Calculated properties

rutile PbO2, Br(O) defect, sublattice concentration 1/16 by LAK (remark: doubtful: it includes the strain energy of another functional's geometry) → substitutional energy 1.63 eV
Sc4PdNi2Cu [R-3m], neutral Pd vacancy, 32-atom cell by HSE03 → near-Fermi-level density of states (DOS, window half-width ≈ 0.4 eV) 0.584 states/eV per atom
Cr16CoNi [C2/m] by r²SCAN (remark: doubtful) → net spin moment 0.36 μB/atom
W8Cr [I4/mmm] by r²SCAN → average volume per atom 15.5 Å3/atom
CuP2 [P21/c], neutral Cu-on-P antisite (5-fold site), 24-atom cell by PBEsol → average displacement of first-nearest-neighbor atoms away from the defect site 0.126 angstrom, max. displacement of host atoms 0.376 angstrom
NiBi2 [Pa-3] by r²SCAN → calculated bandgap energy 0.00 eV
Mo7CrN8 [P3m1] by r²SCAN → lattice parameter a 5.706 angstrom, unit-cell parameter c 5.576 angstrom
berndtite (SnS2) [P-3m1], sheet, 5-layer slab by PET-OMat-S+D3(BJ) (machine-learned potential) → cleaving energy 0.33 J/m^2
HfPdCu [I4mm], (110) face, d_slab = 11.9 Å by HISS (remark: doubtful: it includes the strain energy of another functional's geometry) → surface formation energy 1.77 J/m^2
Mg2GeSi2O8 [C2/m], (001) face, d_slab = 7.6 Å by PBEsol → valence band maximum below the vacuum level 6.87 eV
Ta7VCr2Rh2 [Cm] by r²SCAN → E_form -0.14 eV atom⁻¹
CdZnS2 [Pmn21], (110) face, d_slab = 13.7 Å by HSE06 → calculated bandgap energy 2.77 eV